Computed values

YLaSeS (R3m), substitutional Hf impurity at the Y site, 1 in 7
functional: r²SCAN+SOC
mean density of states in a window of roughly ±0.4 eV centred on EF: 0.449 states/eV per atom

InBN2 (I-42d), (110) surface, 6.3 Å film
functional: hybrid DFT (HSE06)
E_surf: 1.20 J m⁻²

Al2NiCu3Ti2 (Pn-3m)
functional: EAM (force field)
maximum zone-centre vibrational frequency of the computational cell: 299.8 cm⁻¹
formation energy referenced to the Fm-3m phases of TiCu2Al and TiNi2Al: 0.864 meV atom⁻¹

La2Cu6P3 (P-62m), (10-10) surface, 12.4 Å film
functional: BEEF-vdW
remark: doubtful: it includes the strain energy of another functional's geometry
E_surf: 1.00 J m⁻²

ScPtAg (P4/nmm), (001) surface, 8.7 Å film
functional: r²SCAN+SOC
WF: 4.61 eV

La3P2S (P-3m1), (11-20) surface, 6.3 Å film
functional: DFT (PBEsol)
WF: 2.95 eV

In4Al3As2Sb5 (Cm), Zn substituting for Al (next to 4 Sb), 1 in 9
functional: r²SCAN+SOC
remark: doubtful: it includes the strain energy of another functional's geometry
substitutional energy: 0.59 eV

HgGeTe (P3m1), Ga substituting for Hg, 16.7% Ga
functional: MS-PBEl
mean density of states in a window of roughly ±0.4 eV centred on EF: 0.331 states/eV per atom

In8Sn3 (C2/m), (110) surface, 13.0 Å film
functional: WC
remark: doubtful
mean density of states in a window of roughly ±0.2 eV centred on EF: 0.450 states/eV per atom

AgInBi (Immm)
functional: DFT (PBEsol)
E_f: 0.02 eV atom⁻¹

CuPd2Hf(110) surface (P4/mmm), 9.4 Å film
functional: r²SCAN+rVV10+SOC
calculated bandgap: 0.00 eV

Ag2Ba(11-20) surface (P6/mmm), 9.6 Å film
functional: mBEEF
WF: 2.91 eV

Ca8As5Se (I-4)
functional: SG4
mean density of states in a window of roughly ±0.4 eV centred on EF: 0.481 states/eV per atom

Bi2FeZr6 (P31m), substitutional Sn impurity at the Bi site, 1 in 6
functional: r²SCAN+SOC
remark: doubtful: it includes the strain energy of another functional's geometry
substitutional energy: -0.37 eV

Mo3S5Te, neutral vacancy on the S sublattice (site 4 of 5) in a sheet, 27-atom cell
functional: DFT (PBEsol)
remark: doubtful
E_vac − E_VBM: 5.31 eV

SnP2O6F2 (P-3)
functional: HSEsol
remark: doubtful
hole effective mass (harmonic mean over directions): 3.146 m_0

Cu2ZnSnS4 (I-4), Ni substituting for Zn, 1 in 4
functional: r²SCAN+rVV10
substitutional energy: 1.21 eV

Al2MgO4 spinel, substitutional Ti impurity at the Al site, 1 in 16
functional: DFT (r2SCAN)
remark: doubtful
substitutional energy: 1.23 eV

IrKS2, (11-20)-cut slab, about 11 Å thick (on the ordered crystal's own axes), with Ag for the outermost K
functional: optPBE-vdW
E_vac − E_VBM: 5.24 eV

CsTiTe2 (C2/c), neutral Ti vacancy, 32-atom cell
functional: r²SCAN+D3(BJ)
total spin moment ms of the cell: 4 μB
largest on-site spin moment: 0.964 μB

Au8Ag3 (C2/m), (100) surface, 13.2 Å film
functional: DFT (PBEsol)
E_surf: 1.26 J m⁻²

TiNi(010) surface (Pnma), 6.1 Å film
functional: DFT (r2SCAN)
mean density of states in a window of roughly ±0.2 eV centred on EF: 1.209 states/eV per atom

CaPbBa2Se3S (P1)
functional: DFT (r2SCAN)
cell volume per atom: 31.3 Å³/atom

Rh3ZrY2(10-10) surface (P-3m1), 4.1 Å film
functional: DFT (r2SCAN)
mean nearest-neighbor separation: 2.700 Å
extent of the slab's atomic coordinates along the surface normal: 2.989 Å
shortest nearest-neighbor distance: 2.633 Å

Ti2PtNi2 (P4/mbm), (100) surface, 13.4 Å film
functional: DFT (r2SCAN)
mean density of states in a window of roughly ±0.2 eV centred on EF: 0.670 states/eV per atom

GaAlSeS (P-3m1), neutral Ga vacancy, 32-atom cell, from the pure elements
functional: HSE06+D3(BJ)
remark: doubtful: it includes the strain energy of another functional's geometry
energy of formation: 2.26 eV

Sn3Zr2S10 (P-3m1)
functional: HSE06+D3(BJ)
calculated max. energy gap near EF: 1.790 eV
calculated gap between the highest occupied and lowest unoccupied levels: 1.790 eV

Al3NbTi2(100) surface (Cmmm), 9.9 Å film
functional: MS-PBEl
WF: 3.96 eV

ZnIn2S4, neutral Zn vacancy in a sheet, 28-atom cell, from the pure elements
functional: DFT-LDA
energy of formation: 4.13 eV

Al3Co2Ti3(10-10) surface (P-62m), 17.4 Å film
functional: hybrid DFT (HSE06)
WF: 4.12 eV

SnInLaCa3Ge4 (Pm)
functional: SevenNet-l3i5 (machine-learned potential)
cell volume per atom: 25.1 Å³/atom

K2Pd3Te4 (Fmmm), (110) surface, 11.4 Å film
functional: HISS
calculated bandgap: 0.00 eV